DFT results

We ran r2SCAN meta-GGA on a Zn atom (bonded to 4 O at 1.92 to 2.04 Å) in a-InGaZnO4 (cooling rate 3 K/ps) (defect-free, quenched sample 3) (remark: such values missed their lab check; a learned potential made the glass) and found that its ⁶⁷Zn C_Q is -23.7 MHz and its electric field gradient asymmetry parameter is 0.84. We ran LAK on r²SCAN geometries on a Zn atom (bonded to 4 O; 2.65 Å from the defect) at interstitial H (charge -1; as a hydroxyl; nearest metals Zn at 2.7 Å, Ga at 2.7 Å, Zn at 2.7 Å, In at 2.8 Å and In at 3.0 Å) in amorphous phase of In-Ga-Zn-O with 4:2:3 cation stoichiometry (remark: such values missed their lab check; a learned potential made the glass; metals trap two of the electrons, and in HSE06 such forms are almost never as stable as charge +1; includes a lasting rearrangement of the glass) and found that its ⁶⁷Zn C_Q is 21.0 MHz. We ran HSE06 on r²SCAN geometries on a Zn atom (bonded to 4 O at 1.92 to 2.04 Å) in amorphous phase of In-Ga-Zn-O with 3:1:2 cation stoichiometry (defect-free, quenched sample 1) (remark: such values missed their lab check; a learned potential made the glass) and found that its ⁶⁷Zn C_Q is 16.6 MHz. We ran r2SCAN meta-GGA on a Zn atom (bonded to 4 O at 1.89 to 2.01 Å) in amorphous In-Ga-Zn oxide (In:Ga:Zn = 1:3:6) (defect-free, quenched sample 4) (remark: such values missed their lab check; a learned potential made the glass) and found that its ⁶⁷Zn C_Q is -18.8 MHz and its electric field gradient asymmetry parameter is 0.53. We ran r2SCAN meta-GGA on a Zn atom (bonded to 4 O; 3.24 Å from the defect) at an O vacancy (charge +2; the missing O was bonded to 2 In and 2 Zn; nearest metals Zn at 2.3 Å, In at 2.4 Å, Zn at 2.5 Å, In at 2.6 Å and Zn at 3.0 Å) in amorphous phase of In-Ga-Zn-O with 5:1:6 cation stoichiometry (remark: such values missed their lab check; a learned potential made the glass) and found that its ⁶⁷Zn C_Q is 23.0 MHz and its electric field gradient asymmetry parameter is 0.36. When a Zn atom (bonded to 4 O; 3.06 Å from the defect) at an O vacancy (charge +2; the missing O was bonded to 1 In and 3 Zn; nearest metals In at 2.1 Å, Zn at 2.3 Å, Zn at 2.7 Å, Zn at 3.1 Å and Zn at 3.2 Å) in a-InZnO (In:Zn = 1:3) is calculated with LAK on r²SCAN geometries (remark: such values missed their lab check; a learned potential made the glass), the ⁶⁷Zn C_Q is 16.0 MHz. When a Zn atom (bonded to 4 O at 1.93 to 2.13 Å) in amorphous phase of In-Ga-Zn-O with 1:1:4 cation stoichiometry (defect-free, quenched sample 1) is calculated with r2SCAN meta-GGA (remark: such values missed their lab check; a learned potential made the glass), the ⁶⁷Zn C_Q is -20.8 MHz and the electric field gradient asymmetry parameter is 0.76. When a Zn atom (bonded to 5 O; to 4 O without the defect; 3.87 Å from the defect) at interstitial H (charge -1; as a hydroxyl; nearest metals Ga at 2.3 Å, Zn at 2.5 Å, Ga at 2.8 Å, Zn at 2.8 Å and Ga at 2.9 Å) in amorphous In-Ga-Zn oxide (In:Ga:Zn = 1:3:2) is calculated with LAK on r²SCAN geometries (remark: such values missed their lab check; a learned potential made the glass; metals trap two of the electrons, and in HSE06 such forms are almost never as stable as charge +1), the ⁶⁷Zn C_Q is 9.7 MHz.